Simulation summary

According to LAK on r2SCAN geometries, an O atom (bonded to 2 In, 1 Ga and 1 Zn; 3.27 Å from the defect) at an O vacancy holding one H (charge +1; as H on metal; the missing O was bonded to 2 In and 2 Zn; nearest metals In at 1.9 Å, Zn at 2.5 Å, In at 2.6 Å, Zn at 3.0 Å and Zn at 3.4 Å) in amorphous In-Ga-Zn-O (In:Ga:Zn = 1:1:2) (remark: such values missed their lab check; a learned potential made the glass) has a C_Q(¹⁷O) of -1.53 MHz.
According to RPBE on rescaled r2SCAN geometries, a freestanding (111) thin film (t = 0.48 nm) of Nb (space group Im-3m) (5 ML thick) (remark: not checked against measurements) has an energy per atom relative to the bulk crystal at 0 K of 1.052 eV per atom and a (E − E_bulk)/A at 0 K (A the nominal surface area) of 2.18 J/m^2.
At the r2SCAN level, P42/nmc tetragonal Hf0.5Zr0.5O2 containing 6.25% titanium on the metal sites (ε_xx = ε_yy = -3% referred to the polar phase's (111) plane, this phase's own lowest-energy orientation, one SQS realization, Hf15Zr15Ti2O64) (remark: the same calculation in r2SCAN+rVV10 missed its lab check; the tetragonal cell is distorted, and is tetragonal only on average; linear only in small fields) shows a mean static relative permittivity at constant strain of 28.8, a static permittivity normal to the film at fixed strain, with its fourfold axis at about 55° to the film's normal of 30.2, a lowest principal clamped static permittivity ε^S of 16.8, an ε_2^S (static, ε_1^S ≤ ε_2^S ≤ ε_3^S, principal values) of 32.3 and a highest principal static k value at fixed strain of 37.3.
According to transition-state theory with Eckart tunneling on r2SCAN-D4//ωB97X-D3(BJ), the gas-phase ligand exchange MoH2Cp2 + Zn(C2H5)2 → MoH(C2H5)Cp2 + ZnH(C2H5) (remark: not checked against measurements; part of the path wasn't followed, so the barrier may be higher) has a log10 k_HPL at 100 °C (k in cm³/molecule/s) of -36.2, a log10 k_HPL at 200 °C (k in cm³/molecule/s) of -31.9, a log10 k_HPL at 300 °C (k in cm³/molecule/s) of -29.2 and a log10 k_HPL at 400 °C (k in cm³/molecule/s) of -27.2.
At the HSE06+D3(BJ) level, an O vacancy with added N near the interface of amorphous HfO2 on monolayer WSe2 (2.0 Å from interface 1 on the amorphous HfO2 side) (remark: one site in one model; the defect moves or rebonds away from this site; includes a wider rearrangement of the stack; a lower structure may be missing; not checked against measurements) shows a binding energy (positive if bound) relative to a free N atom (Fermi level at the VBM of monolayer WSe2) of 3.36 eV, a binding energy (positive if bound) relative to a free N atom (Fermi level at mid-gap of monolayer WSe2) of 5.55 eV and a binding energy (positive if bound) relative to a free N atom (Fermi level at the CBM of monolayer WSe2) of 8.18 eV.
At the transition-state theory on rev-vdW-DF2//r2SCAN+rVV10 level, the reaction HfCp(NMe2)3 → C11H22HfN3* + H* (by C-H scission; HfCp(NMe2)3 = (cyclopentadienyl)tris(dimethylamido)hafnium) at a full inhibitor layer of benzaldehyde (bound by benzaldehyde → C7H5O* + ½ H2; 2.0 per nm²) on clean (110) facet of W (cell footprint 1.48 nm², gas pressure set to 10 Pa) (remark: not checked against measurements; a product has no bond to the surface, and might desorb; an unconfirmed saddle; assumes that the H is carried off; with estimated vibrations) shows a lg(r_net / s⁻¹) per site, competing pathways excluded, T = 150 °C of -7.9, a lg(r_net / s⁻¹) per site, competing pathways excluded, T = 250 °C of -7.8 and a lg(r_net / s⁻¹) per site, competing pathways excluded, T = 350 °C of -7.7.
According to B2GP-PLYP-D3(BJ)//ωB97X-D3(BJ), H⁻ production by DEA to gas-phase CHBrI with CBrI as the neutral fragment (remark: not checked against measurements) has a thermodynamic threshold energy at 0 K of 3.30 eV.
At the HSE06 level, O vacancy in amorphous In–Zn–O with a cation ratio In:Zn of 2:1 (mean over sites, E_F = E_c, versus ½O2) (remark: a learned potential made the glass; not checked against measurements; some of its traps are shallow in r2SCAN, and may ionise in a larger cell) shows an E_form, charge state 0 of 3.09 eV.